According to PBEsol, NaLiSe (space group P4/nmm) has an average volume per atom of 21.7 Å^3/atom.
According to PBEsol, Sr2CaF6 (space group Immm) (+3.6% biaxial strain in the (001) plane) has an average volume per atom of 15.7 Å^3/atom.
According to PBE, FePb2SbO6 (space group P4/mmm) (at 4 GPa) has an average volume per atom of 12.9 Å^3/atom.
At the PBE level, HfNbGe2O8 (space group I-4m2) shows an average volume per atom of 11.9 Å^3/atom.